Relaxed structures from a DFT study of interstitial O near the interface of amorphous ZrO2 on amorphous Al2O3

They can include metastable forms and reference structures, such as a clean host or a free molecule. Learned potentials proposed many of the starting structures, and made any amorphous part.

A periodic cell (Al52O159Zr40, charge +1, net moment 1 μB), relaxed in r2SCAN:
251
Lattice="11 0 0 0 11 0 0 0 23.5601" pbc="T T T"
Al 1.302 1.57 0.025
Al 3.256 7.152 0.088
Zr 0.006 6.587 0.196
O 0.703 4.58 0.275
Zr 4.662 2.241 0.439
Zr 1.091 9.492 0.406
O 7.059 7.245 0.521
O 2.314 0.159 0.624
O 9.59 3.112 0.615
O 3.713 5.439 0.572
Zr 8.148 1.753 0.8
O 10.087 8.316 1.066
Zr 8.021 8.915 1.062
Zr 4.473 9.981 1.061
O 1.645 7.56 1.286
O 4.356 7.791 1.42
O 8.592 10.921 1.46
O 7.426 4.99 1.591
O 0.871 1.954 1.748
O 6.305 9.816 1.775
Zr 5.344 5.803 1.875
O 4.366 1.065 2.015
O 5.02 3.675 2.002
Zr 0.014 3.82 2.222
O 10.165 5.89 2.151
O 0.771 9.81 2.432
O 6.98 1.618 2.585
Zr 2.11 0.594 2.814
O 3.348 9.868 2.758
O 1.632 4.349 3.111
Zr 10.618 8.075 3.075
O 8.487 8.931 3.134
Zr 2.947 7.931 3.264
Zr 8.287 5.346 3.382
O 3.931 6.157 3.383
O 6.64 6.696 3.394
Zr 7.43 10.785 3.458
Zr 5.212 2.392 3.587
O 9.506 3.626 3.639
O 1.221 7.078 3.935
O 9.081 0.736 4.239
O 3.334 1.593 4.152
O 6.949 3.915 4.228
O 9.372 6.964 4.43
O 1.012 0.745 4.522
O 6.053 9.567 4.475
Zr 2.685 5.006 4.636
O 4.42 3.916 4.699
Zr 7.444 7.942 4.887
Zr 8.368 2.515 5.047
O 10.895 8.978 4.982
O 6.501 1.435 5.157
O 3.424 8.357 5.198
Zr 10.426 10.836 5.54
O 1.828 3.395 5.663
O 7.492 5.982 5.747
O 8.474 9.658 5.677
Zr 2.384 1.424 6.007
Zr 5.822 4.743 5.99
Zr 10.864 7.136 6.052
O 1.551 5.912 6.157
Zr 4.779 9.445 6.153
O 4.191 0.419 6.322
O 10.067 2.004 6.314
O 10.141 5.167 6.315
O 4.12 5.877 6.466
O 7.657 3.457 6.738
O 6.494 8.312 6.686
O 1.37 10.854 6.82
O 4.841 3.234 7.197
Zr 0.694 4.099 7.189
Zr 5.801 1.42 7.419
O 1.061 8.094 7.431
Zr 8.454 5.246 7.567
Zr 2.832 6.92 7.639
Zr 7.84 9.671 7.599
O 9.977 10.453 7.592
O 7.827 0.797 7.655
O 9.334 7.329 7.682
O 1.571 2.324 7.94
O 6.379 5.317 8.013
O 3.744 8.75 7.976
O 5.853 10.365 7.96
Zr 9.594 1.594 8.276
O 9.979 3.733 8.455
O 1.508 5.431 8.522
Zr 0.811 9.872 8.454
O 4.021 1.003 8.937
Zr 5.054 4.21 9.02
O 6.192 2.448 9.226
O 3.999 6.134 9.448
O 0.054 0.717 9.548
O 8.485 9.317 9.529
Zr 4.351 10.019 9.541
O 8.575 5.588 9.607
Zr 2.257 1.759 9.799
O 3.19 3.674 9.783
Zr 9.469 7.426 9.909
O 2.234 10.425 9.879
O 2.011 7.498 10.066
O 5.897 8.484 10.131
O 0.12 8.655 10.09
O 8.967 2.135 10.151
Zr 2.057 5.322 10.46
O 0.831 3.674 10.636
Zr 9.613 4.038 10.626
O 5.812 10.922 10.78
Zr 5.625 1.886 11.095
O 5.567 4.097 11.069
O 10.694 6.031 11.071
Zr 4.725 7.17 11.079
Zr 7.348 9.637 11.21
O 3.698 8.91 11.352
Zr 10.211 0.868 11.485
O 3.711 1.656 11.469
O 8.517 7.857 11.623
Zr 1.581 8.981 11.627
O 1.306 1.432 11.79
O 8.236 0.351 11.955
O 3.202 6.075 12.086
O 8.278 4.41 12.153
O 6.294 6.506 12.214
O 10.207 2.746 12.293
Al 6.569 4.747 12.306
O 10.972 10.104 12.298
Al 0.917 3.173 12.38
Al 2.766 1.238 12.929
O 6.484 2.145 12.922
Al 10.797 6.274 12.854
O 1.125 7.481 13.012
Al 7.625 7.335 13.145
O 0.761 4.809 13.178
O 6.971 9.073 13.156
O 2.153 10.456 13.375
Al 8.13 1.352 13.523
O 2.26 2.913 13.552
O 9.146 6.282 13.674
O 4.273 0.638 13.812
O 9.848 0.744 13.843
Al 2.762 6.617 13.768
O 6.655 4.603 14.064
O 3.566 8.2 14.12
Al 0.349 10.681 14.062
Al 8.44 4.537 14.167
Al 5.633 1.551 14.395
Al 3.613 10.012 14.434
O 8.665 2.806 14.475
O 4.41 5.867 14.566
O 7.035 0.473 14.696
Al 1.562 4.105 14.838
Al 6.858 9.707 14.814
O 6.798 7.272 14.89
O 0.887 1.193 15.068
Al 10.247 2.108 15.094
Al 4.932 7.529 15.15
O 1.994 5.85 15.225
Al 5.405 4.627 15.292
O 10.851 3.834 15.45
O 5.201 9.473 15.413
O 10.845 9.625 15.374
O 5.194 2.832 15.537
O 8.231 9.151 15.765
O 3.069 10.787 15.94
O 8.451 5.176 15.967
Al 8.206 7.292 16.079
Al 2.221 1.347 16.214
O 2.399 3.206 16.163
O 9.986 7.047 16.315
O 9.638 1.169 16.478
Al 9.319 10.368 16.502
Al 10.262 5.18 16.582
Al 0.074 8.399 16.628
O 4.324 7.318 16.812
O 5.851 4.889 17.044
Al 2.329 6.28 16.969
Al 4.338 10.315 17.181
Al 5.494 2.414 17.305
O 1.651 7.938 17.319
O 5.313 0.736 17.389
O 7.247 2.832 17.445
Al 7.636 4.631 17.484
O 0.744 5.545 17.481
Al 8.466 1.602 17.698
O 7.36 7.123 17.654
O 10.248 9.525 17.761
O 8.011 10.914 17.78
O 2.568 1.563 17.905
Al 2.56 3.398 17.955
Al 5.614 7.609 17.977
O 9.63 4.376 18.118
O 3.216 5.184 18.067
O 5.53 9.334 18.164
O 2.977 10.076 18.393
O 4.432 3.164 18.588
Al 4.918 4.972 18.643
Al 2.102 8.674 18.878
Al 6.885 10.193 18.895
O 1.193 3.607 19.094
Al 0.149 5.082 19.134
O 7.604 5.049 19.234
O 0.776 0.463 19.263
O 9.027 2.023 19.273
Al 10.519 10.209 19.345
Al 2.657 0.544 19.416
O 5.338 6.584 19.357
Al 7.966 6.894 19.46
O 9.708 6.757 19.679
O 7.596 8.759 19.681
Al 8.839 3.783 19.767
O 0.615 8.93 19.833
O 1.102 6.21 20.169
O 3.01 7.915 20.162
O 6.648 0.401 20.257
O 2.652 2.032 20.443
O 5.279 4.444 20.475
O 9.281 10.624 20.494
O 0.344 1.022 20.569
Al 0.948 2.693 20.595
Al 3.929 3.202 20.593
Al 10.971 7.496 20.618
Al 8.223 1.249 20.688
O 10.348 4.062 20.76
O 3.685 10.655 20.76
Al 2.658 6.298 21.02
O 7.822 3.037 21.056
Al 5.676 6.078 21.203
O 7.254 6.912 21.215
Al 5.231 0.273 21.437
O 2.89 4.488 21.379
Al 7.21 8.666 21.406
Al 3.907 8.888 21.378
O 5.027 2.214 21.596
O 5.616 9.345 21.67
Al 6.355 3.45 21.837
O 4.273 6.939 21.939
O 0.519 2.575 22.348
O 10.994 8.051 22.303
Al 9.531 10.584 22.25
O 8.513 1.004 22.453
O 6.32 5.048 22.621
O 8.351 9.291 22.604
Al 10.302 3.872 22.669
O 1.908 6.358 22.669
O 9.381 5.484 22.938
O 3.069 8.936 23.043
O 0.01 10.94 23.116
O 5.084 0.332 23.224
Al 2.451 4.555 23.179
O 6.596 2.672 23.486
O 2.789 2.802 23.528
Al 7.703 5.706 23.506

A periodic cell (Al52O159Zr40, charge +2), relaxed in r2SCAN:
251
Lattice="11 0 0 0 11 0 0 0 23.5601" pbc="T T T"
Al 3.198 7.199 0.098
O 0.686 4.553 0.156
Zr 10.954 6.562 0.205
Zr 4.628 2.236 0.41
O 9.64 3.076 0.533
O 6.994 7.226 0.531
Zr 1.141 9.615 0.496
O 2.37 0.237 0.648
O 3.622 5.486 0.573
Zr 8.171 1.743 0.781
O 10.039 8.271 1.053
Zr 7.981 8.897 1.069
Zr 4.463 9.997 1.071
O 1.587 7.631 1.29
O 4.324 7.807 1.444
O 8.564 10.904 1.499
O 7.422 4.989 1.593
O 0.896 1.994 1.741
Zr 5.33 5.834 1.843
O 6.281 9.802 1.812
O 4.396 1.087 2.026
O 4.995 3.699 1.963
O 10.201 5.859 2.115
Zr 10.988 3.812 2.17
O 0.702 9.898 2.473
O 7.023 1.646 2.62
Zr 2.131 0.666 2.828
O 3.301 9.891 2.764
O 1.611 4.342 3.085
Zr 10.642 8.098 3.054
O 8.489 8.93 3.15
Zr 2.982 7.949 3.312
Zr 8.276 5.343 3.374
O 3.943 6.166 3.384
O 6.639 6.699 3.39
Zr 7.432 10.791 3.433
Zr 5.244 2.429 3.553
O 9.496 3.607 3.595
O 1.252 7.093 3.911
O 3.378 1.613 4.17
O 6.952 3.916 4.219
O 9.09 0.708 4.26
O 9.398 6.958 4.404
O 6.067 9.572 4.5
O 1.047 0.791 4.551
Zr 2.665 5.004 4.587
O 4.424 3.934 4.671
Zr 7.456 7.947 4.889
Zr 8.385 2.502 5.028
O 10.927 8.975 4.979
O 6.522 1.445 5.185
O 3.451 8.335 5.275
Zr 10.463 10.835 5.519
O 1.853 3.415 5.683
O 7.512 5.976 5.732
O 8.522 9.611 5.722
Zr 2.443 1.464 6.015
Zr 5.825 4.739 5.96
O 1.54 5.925 6.122
Zr 10.847 7.138 6.051
Zr 4.824 9.478 6.184
O 10.079 2.012 6.302
O 10.139 5.153 6.306
O 4.232 0.454 6.38
O 4.125 5.863 6.448
O 7.639 3.443 6.727
O 6.517 8.32 6.709
O 1.479 10.843 6.811
O 4.846 3.238 7.179
Zr 0.7 4.117 7.191
Zr 5.883 1.46 7.405
O 1.052 8.109 7.425
Zr 8.445 5.219 7.55
Zr 2.862 6.959 7.536
Zr 7.895 9.655 7.623
O 10.063 10.456 7.573
O 7.895 0.781 7.687
O 9.34 7.297 7.701
O 1.555 2.316 7.962
O 6.37 5.351 7.988
O 3.731 8.792 7.993
O 5.901 10.389 7.973
Zr 9.668 1.576 8.268
Zr 0.923 9.911 8.407
O 9.984 3.739 8.459
O 1.471 5.511 8.505
Zr 5.043 4.245 8.987
O 4.127 1.077 9.057
O 6.254 2.532 9.203
O 3.893 6.229 9.422
O 0.088 0.666 9.568
O 8.54 5.569 9.61
O 8.632 9.304 9.559
Zr 4.395 10.049 9.553
O 3.178 3.725 9.739
Zr 2.265 1.774 9.837
Zr 9.452 7.332 9.913
O 2.289 10.476 9.876
O 9.016 2.103 10.144
O 1.669 7.681 10.103
O 0.379 8.39 10.108
O 5.948 8.489 10.116
Zr 2.023 5.332 10.421
O 0.868 3.648 10.636
Zr 9.599 4.003 10.634
O 5.842 10.921 10.833
Zr 5.586 1.897 11.022
O 5.52 4.148 11.039
O 10.691 5.986 11.069
Zr 4.749 7.175 11.054
Zr 7.399 9.629 11.21
O 3.728 8.908 11.319
Zr 10.227 0.87 11.493
O 3.687 1.738 11.514
O 8.538 7.816 11.617
O 1.305 1.426 11.828
Zr 1.663 9.003 11.832
O 8.265 0.341 11.944
O 3.143 6.162 12.035
O 8.252 4.389 12.125
O 6.296 6.508 12.209
O 10.214 2.764 12.291
Al 6.547 4.739 12.287
O 10.987 10.084 12.287
Al 0.925 3.185 12.397
O 6.458 2.134 12.865
Al 10.784 6.25 12.865
Al 2.764 1.265 12.97
O 1.082 7.484 13.065
O 0.783 4.818 13.177
Al 7.628 7.321 13.151
O 7.034 9.074 13.153
O 2.145 10.456 13.417
Al 8.109 1.352 13.496
O 2.245 2.915 13.592
O 9.139 6.25 13.664
O 4.252 0.635 13.83
O 9.842 0.755 13.829
Al 2.766 6.582 13.785
O 6.633 4.603 14.044
O 3.534 8.204 14.099
Al 0.314 10.689 14.095
Al 8.415 4.533 14.167
Al 5.625 1.559 14.363
O 8.633 2.802 14.456
O 4.399 5.875 14.535
Al 3.622 10.015 14.472
O 7.021 0.474 14.665
Al 6.868 9.708 14.813
Al 1.544 4.076 14.877
O 6.798 7.285 14.882
O 0.862 1.181 15.091
Al 10.215 2.114 15.095
Al 4.923 7.54 15.142
O 1.991 5.813 15.244
Al 5.386 4.626 15.278
O 10.815 3.835 15.426
O 5.202 9.465 15.387
O 10.806 9.613 15.374
O 5.188 2.833 15.515
O 8.213 9.173 15.819
O 8.41 5.188 15.955
O 3.046 10.759 15.971
Al 8.179 7.309 16.105
O 2.369 3.162 16.205
Al 2.179 1.307 16.263
O 9.959 7.064 16.353
O 9.608 1.199 16.489
Al 10.203 5.165 16.589
Al 9.295 10.403 16.557
Al 0.043 8.433 16.666
O 4.317 7.335 16.798
O 5.82 4.864 17.032
Al 2.236 6.212 16.998
Al 4.319 10.314 17.218
Al 5.464 2.42 17.296
O 1.612 7.884 17.32
O 5.257 0.748 17.377
O 7.216 2.803 17.488
Al 7.615 4.588 17.469
O 0.688 5.438 17.497
O 7.298 7.148 17.652
Al 8.48 1.626 17.755
O 10.347 9.687 17.797
O 8.002 10.94 17.818
O 2.462 1.507 17.967
Al 2.525 3.354 17.996
Al 5.57 7.622 17.98
O 9.531 4.275 18.059
O 3.169 5.165 18.096
O 5.529 9.348 18.197
O 2.955 10.05 18.413
O 4.389 3.151 18.585
Al 4.894 4.963 18.643
Al 2.113 8.626 18.857
Al 6.907 10.178 18.93
O 1.114 3.484 19.129
Al 0.076 4.952 19.159
O 7.526 5.033 19.206
O 9.083 2.013 19.336
O 5.304 6.586 19.358
O 9.648 6.687 19.391
Al 7.903 6.875 19.42
Al 10.674 10.34 19.423
Al 2.666 0.482 19.484
O 7.658 8.768 19.714
O 0.846 0.575 19.8
Al 8.743 3.785 19.768
O 0.614 8.885 19.77
O 1.073 6.17 20.087
O 3.002 7.908 20.167
O 6.684 0.382 20.294
Al 10.871 7.413 20.315
Al 0.964 2.273 20.407
O 2.718 1.999 20.488
O 5.275 4.438 20.476
Al 3.917 3.229 20.636
O 9.431 10.734 20.574
O 10.174 4.243 20.717
Al 8.261 1.213 20.753
O 3.721 10.625 20.776
Al 2.596 6.325 21.006
O 7.797 2.997 21.081
Al 5.634 6.079 21.212
O 7.237 6.887 21.199
O 2.905 4.56 21.391
Al 7.225 8.645 21.427
Al 3.919 8.865 21.398
Al 5.261 0.245 21.454
O 5.016 2.222 21.635
O 5.629 9.322 21.677
Al 6.344 3.441 21.865
O 4.245 6.966 21.962
O 10.399 7.736 22.021
O 0.443 2.477 22.101
O 10.951 9.064 22.304
Al 9.643 10.511 22.334
O 8.529 0.941 22.509
Al 10.294 3.86 22.534
O 6.271 5.045 22.643
O 1.805 6.511 22.631
O 8.293 9.327 22.648
O 9.347 5.462 22.971
Al 2.436 4.564 23.149
O 3.086 8.985 23.077
O 5.106 0.325 23.238
O 0.049 0.174 23.261
Al 1.234 1.603 23.538
O 6.589 2.665 23.518
O 2.741 2.811 23.471
Al 7.674 5.699 23.504

A periodic cell (Al52O159Zr40, charge +2), relaxed in r2SCAN:
251
Lattice="11 0 0 0 11 0 0 0 23.5601" pbc="T T T"
Al 3.253 7.137 0.107
O 0.678 4.503 0.177
Zr 10.993 6.543 0.165
Zr 4.617 2.232 0.426
Zr 1.088 9.459 0.387
O 7.045 7.213 0.518
O 2.31 0.131 0.598
O 9.585 3.068 0.569
O 3.701 5.418 0.585
Zr 8.106 1.757 0.818
O 10.067 8.266 1.066
Zr 8.01 8.87 1.085
Zr 4.459 9.97 1.065
O 1.618 7.553 1.298
O 4.348 7.772 1.442
O 8.552 10.902 1.457
O 7.433 4.961 1.578
O 0.847 1.914 1.692
O 6.284 9.774 1.795
Zr 5.355 5.779 1.856
O 4.336 1.056 2.008
O 5 3.657 2
O 10.186 5.835 2.126
Zr 10.993 3.771 2.166
O 0.749 9.814 2.406
O 6.97 1.609 2.617
Zr 2.083 0.575 2.782
O 3.339 9.856 2.777
Zr 10.67 8.037 3.05
O 1.626 4.288 3.064
O 8.49 8.921 3.149
Zr 3 7.914 3.3
Zr 8.3 5.326 3.364
O 3.963 6.132 3.397
O 6.664 6.682 3.38
Zr 7.415 10.759 3.428
Zr 5.194 2.378 3.577
O 9.493 3.575 3.593
O 1.28 7.039 3.902
O 3.328 1.562 4.143
O 6.947 3.904 4.217
O 9.057 0.687 4.256
O 9.399 6.942 4.409
O 1.002 0.746 4.507
O 6.064 9.56 4.496
Zr 2.648 4.987 4.579
O 4.397 3.889 4.688
Zr 7.456 7.924 4.891
Zr 8.366 2.487 5.03
O 10.939 8.95 4.956
O 6.492 1.439 5.193
O 3.45 8.308 5.282
Zr 10.437 10.805 5.515
O 1.82 3.399 5.668
O 7.508 5.965 5.734
O 8.528 9.58 5.724
Zr 2.402 1.441 5.974
Zr 5.82 4.72 5.952
O 1.534 5.913 6.123
Zr 10.836 7.131 6.066
Zr 4.81 9.475 6.18
O 10.064 1.985 6.295
O 10.136 5.145 6.307
O 4.2 0.451 6.379
O 4.121 5.845 6.443
O 7.635 3.434 6.728
O 6.506 8.314 6.705
O 1.439 10.833 6.785
O 4.846 3.241 7.187
Zr 0.7 4.112 7.197
Zr 5.86 1.456 7.415
O 1.049 8.108 7.424
Zr 8.441 5.211 7.547
Zr 2.864 6.959 7.518
Zr 7.882 9.647 7.624
O 10.047 10.44 7.577
O 7.877 0.771 7.685
O 9.339 7.291 7.699
O 1.554 2.308 7.957
O 6.369 5.353 7.979
O 3.722 8.794 7.987
O 5.885 10.382 7.965
Zr 9.654 1.567 8.264
Zr 0.917 9.912 8.403
O 9.982 3.731 8.453
O 1.469 5.518 8.502
Zr 5.044 4.258 8.985
O 4.14 1.085 9.059
O 6.257 2.542 9.202
O 3.893 6.238 9.418
Zr 4.393 10.051 9.55
O 0.076 0.661 9.563
O 8.537 5.57 9.606
O 8.616 9.301 9.556
O 3.178 3.731 9.733
Zr 2.267 1.783 9.832
Zr 9.444 7.335 9.917
O 2.29 10.49 9.859
O 9.008 2.106 10.139
O 1.66 7.695 10.107
O 0.368 8.402 10.108
O 5.944 8.497 10.114
Zr 2.025 5.343 10.414
O 0.87 3.661 10.632
Zr 9.598 4.006 10.629
O 5.839 10.928 10.833
Zr 5.586 1.906 11.015
O 5.522 4.165 11.036
O 10.688 5.995 11.068
Zr 4.749 7.182 11.053
Zr 7.395 9.64 11.213
O 3.721 8.915 11.312
Zr 10.225 0.877 11.488
O 3.688 1.749 11.512
O 8.535 7.829 11.623
O 1.305 1.438 11.819
Zr 1.659 9.013 11.834
O 8.262 0.351 11.947
O 3.141 6.173 12.031
O 8.26 4.41 12.119
O 6.297 6.522 12.21
O 10.212 2.773 12.277
Al 6.554 4.751 12.285
O 10.986 10.095 12.287
Al 0.922 3.197 12.393
O 6.462 2.163 12.857
Al 10.785 6.261 12.863
Al 2.764 1.28 12.968
O 1.084 7.494 13.063
O 0.77 4.823 13.184
Al 7.627 7.336 13.158
O 7.023 9.088 13.156
O 2.141 10.478 13.419
Al 8.117 1.384 13.491
O 2.239 2.925 13.589
O 9.144 6.272 13.668
O 4.249 0.654 13.835
O 9.849 0.781 13.82
Al 2.776 6.601 13.78
O 6.646 4.629 14.045
O 3.533 8.229 14.098
Al 0.314 10.711 14.095
Al 8.425 4.563 14.173
Al 5.62 1.592 14.351
O 8.654 2.834 14.443
O 4.412 5.909 14.524
Al 3.615 10.038 14.479
O 7.02 0.511 14.661
Al 6.865 9.747 14.808
Al 1.558 4.086 14.883
O 6.803 7.295 14.893
O 0.853 1.193 15.112
Al 10.221 2.14 15.101
Al 4.932 7.57 15.136
O 2.01 5.826 15.235
Al 5.397 4.665 15.274
O 5.204 9.491 15.385
O 10.798 9.63 15.364
O 5.17 2.875 15.488
O 10.836 3.857 15.461
O 8.208 9.197 15.805
O 8.437 5.211 15.96
O 3.035 10.762 15.986
Al 8.185 7.345 16.111
O 2.383 3.153 16.203
Al 2.163 1.303 16.295
O 9.954 7.117 16.378
O 9.567 1.219 16.464
Al 9.302 10.423 16.533
Al 10.229 5.215 16.594
Al 0.065 8.472 16.677
O 4.339 7.366 16.794
O 5.831 4.916 17.027
Al 2.281 6.288 16.976
Al 4.329 10.311 17.221
O 5.24 0.772 17.347
Al 5.449 2.442 17.256
O 1.66 7.967 17.297
O 7.196 2.849 17.39
Al 7.619 4.63 17.467
O 0.699 5.593 17.49
Al 8.397 1.624 17.694
O 7.345 7.151 17.683
O 10.362 9.746 17.777
O 7.987 10.93 17.799
O 2.417 1.514 18.006
Al 2.548 3.386 17.979
O 3.204 5.201 18.035
Al 5.597 7.624 17.986
O 9.586 4.378 18.101
O 5.559 9.355 18.194
O 3.003 10.065 18.449
O 4.385 3.16 18.56
Al 4.892 4.977 18.628
Al 2.083 8.67 18.886
Al 6.931 10.17 18.945
O 1.212 3.697 19.093
Al 0.11 5.119 19.15
O 7.556 5.043 19.219
O 8.893 2.075 19.275
O 5.298 6.59 19.36
Al 10.629 10.349 19.427
Al 2.75 0.523 19.518
O 0.202 1.196 19.515
Al 7.961 6.875 19.464
O 9.696 6.658 19.693
O 0.527 8.833 19.722
O 7.676 8.764 19.734
Al 8.794 3.815 19.772
O 1.08 0.143 20.155
O 1.09 6.204 20.204
O 2.979 7.943 20.201
O 6.677 0.392 20.287
Al 0.866 2.63 20.45
O 2.616 2.062 20.48
O 5.287 4.422 20.455
Al 3.908 3.214 20.623
Al 10.937 7.477 20.612
O 9.372 10.738 20.581
Al 8.221 1.271 20.731
O 10.336 4.039 20.713
O 3.772 10.657 20.802
Al 2.644 6.316 21.036
O 7.87 3.078 21.156
Al 5.649 6.06 21.196
O 7.239 6.877 21.206
O 2.93 4.528 21.394
Al 7.225 8.622 21.441
Al 3.936 8.876 21.401
Al 5.296 0.259 21.481
O 5.024 2.208 21.605
O 5.649 9.322 21.715
Al 6.345 3.448 21.857
O 4.271 6.947 21.95
O 0.423 2.403 22.19
O 10.993 8.038 22.298
Al 9.481 10.583 22.327
O 8.411 0.967 22.506
Al 10.285 3.803 22.597
O 6.277 5.046 22.635
O 8.363 9.245 22.631
O 1.905 6.354 22.695
O 9.37 5.45 22.91
O 3.079 8.924 23.062
O 10.999 10.928 23.117
Al 2.447 4.543 23.161
O 5.12 0.329 23.258
Al 1.258 1.515 23.514
O 6.556 2.684 23.518
O 2.738 2.773 23.476
Al 7.696 5.679 23.485
